Computed values

[DFT (r2SCAN)] Hf₂TiPt₄Sb₄ in I4̄2m, tetragonal: ordinary index of refraction no (E ⊥ c) = 4.082, n (E ∥ c) = 3.982